Computed values

crystal; space group; theory; elastic shear modulus [GPa]; Young's modulus E [GPa]
CaSnGe6Se8; Immm, no. 71; DFT (r2SCAN); 41; 99